Computed values

Q: What does DFT (LDA) give for InTi (Pmma, no. 51)?
A: The calculated bandgap is 0.0 eV.

Q: What does r2SCAN+rVV10 give for AlAsSSi (P3m1, no. 156)?
A: The calculated bandgap is 1.3 eV.

Q: What does PET-OMat-S (machine-learned potential) give for ordered Si0.5Ge0.125Sn0.375 (P-43m, no. 215)?
A: The volume is 26 Å^3/atom.

Task: estimate the r2SCAN+rVV10 result for Ca2PbSe3SrTe (Pm, no. 6) (remark: doubtful: it includes the strain energy of another functional's geometry).
Answer: heat of formation -1.8 eV/atom

Task: estimate the PBEsol+DMFT result for Cu3MoTi4 (P4/mmm, no. 123).
Answer: maximum PM-phase persistent d-shell moment 0.577 Bohr magnetons, largest instantaneous d-electron local moment 1.740 Bohr magnetons and effective mass enhancement 1.413

Q: What does DFT-HSE06 give for AgBi2RbS4 (C2, no. 5) (remark: without LO-TO splitting)?
A: The highest optical phonon frequency at Γ is 318 1/cm.

Measurements on unstrained CdSiP2 (I-42d) find a refractive index of 3.414 (at 632.8 nm, in the basal plane, 300 K).
Task: estimate the DFT-PBEsol result for chalcopyrite cadmium silicon phosphide (+2.4% uniaxial strain along [110]) (remark: doubtful).
Answer: average ε∞ 11.13 and directionally averaged long-wavelength refractive index 3.337

Task: estimate the SevenNet-0 (machine-learned potential) result for Hf2V2CN3 (P4/mmm).
Answer: lowest optical phonon frequency at Γ (imaginary shown as negative) -246.2 1/cm